DFT results

At the r2SCAN+D3(BJ) level, the point defect Nb_Hf (site 1 of 2) in Hf₃S₈Sn [P2/m, no. 10] (1 out of 6) (remark: doubtful) shows a substitution energy E_sub of 2.26 eV.

At the hybrid DFT (HSE06) level, AgCl₃Na₂ [I4/mmm, no. 139] shows a calculated direct gap E_g,dir of 5.189 eV.

According to hybrid DFT (HSE06), the (100) surface of LaY4As5 [C2/m] (11.9 Å film) has a calculated band-gap energy of 0.41 eV.

According to DFT (r2SCAN), AlBN₂ [R3m, no. 160] has a calculated direct gap E_g,dir of 4.619 eV.

According to DFT (r2SCAN), Ba₂Mg₄SbSn₃ [P4̄m2, no. 115] has an electronic density of states near the Fermi level (within about 0.4 eV) of 0.205 states/eV per atom.

According to DFT-PBEsol, Cu₃Eu₂Ga₄Zn [Cm, no. 8] has a calculated band-gap energy of 0.00 eV.

According to hybrid DFT (HSE06), the point defect V_W⁰ (site 1 of 8) in Mo₅W₁₁ [Pm, no. 6] (W-rich environment, 32 atoms per supercell) (remark: doubtful: it includes the strain energy of another functional's geometry) has an E_f of 4.08 eV.

At the DFT (r2SCAN) level, RhTi₃Zn₂ [P4mm, no. 99] shows an electronic density of states near the Fermi level (within about 0.4 eV) of 0.657 states/eV per atom.

According to hybrid DFT (HSE06), the point defect V_Te⁰ in AcKSeTe [R3m, no. 160] (28-atom host supercell) has a calculated maximum bandgap in the neighbourhood of the Fermi energy of 1.916 eV, a net spin magnetisation per cell of 0.000 μB and a maximum spin magnetic moment on a single atom of 0.000 μB.

According to GFN1-xTB (tight binding), NbMoS3Se [P1] has an electronic density of states near the Fermi level (within about 0.4 eV) of 0.636 states/eV per atom.

According to DFT (r2SCAN), Pt₅TiV₄ [P4/mmm, no. 123] has an electronic density of states near the Fermi level (within about 0.2 eV) of 0.701 states/eV per atom.

At the PET-OMAD-S (machine-learned potential) level, the point defect Ti_V⁰ (site 2 of 2) in C₅MoTi₂V₂ [R3m, no. 160] (40-atom cell, μ_i = μ_i(pure element)) shows an E_f of -0.80 eV.